With HISS, we obtain for a Mg3S2Se(010) slab (Cc, #9) (12.2 Å film) a valence band maximum below the vacuum level of 7.3 eV.
With HSE06, we obtain for a RbLi2F3(100) slab (Immm, #71) (7.7 Å film) a valence band maximum below the vacuum level of 8.3 eV.
With r2SCAN, we obtain for an InAl4As2Sb3(010) slab (Cm, #8) (6.4 Å film) a valence band maximum below the vacuum level of 5.3 eV.
With SCAN+rVV10, we obtain for a SrPtWO6(11-20) slab (P312, #149) (7.9 Å film) (remark: doubtful: a missing or small moment may come from starting with too little spin, or none) a valence band maximum below the vacuum level of 6.0 eV.
Calculations on a SrCaSn(110) slab (F-43m, #216) (8.2 Å film) with HSEsol yield a valence band maximum below the vacuum level of 3.5 eV.
Calculations on a NaFeGe2O6 pyroxene(110) slab (13.1 Å film) with HISS (remark: not the ground state) yield a valence band maximum below the vacuum level of 8.8 eV.
Calculations on a PbSnSTe(010) slab (P2_1/m, #11) (8.6 Å film) with HSE12 yield a valence band maximum below the vacuum level of 5.0 eV.
With r2SCAN, we obtain for the (010) surface of ScIn4N5 (Cm) (3.5 Å film) a valence band maximum below the vacuum level of 4.8 eV.
With LDA, we obtain for a ScCuOS(100) slab (P4/nmm, #129) (3.6 Å film) a valence band maximum below the vacuum level of 4.9 eV.
Calculations on an atomically thin sheet of HfSnPtS6 (P312, #149) (2 layers) with r2SCAN+rVV10 yield a valence band maximum below the vacuum level of 6.9 eV.
Calculations on the neutral Ti vacancy (VTi) in a sheet of SnTiO3 (30-atom cell) with PBEsol yield a valence band maximum below the vacuum level of 5.6 eV.
Calculations on a Ga2Ge2O7(010) slab (C2/m, #12) (12.8 Å film) with PBEsol yield a valence band maximum below the vacuum level of 7.9 eV.